trigonal ordered PtS0.5Se1.5 (P3m1), Sb substitutional on S, 1 out of 4 / r2SCAN+rVV10 / N(E) within ~0.4 eV of EF 0.207 states/eV per atom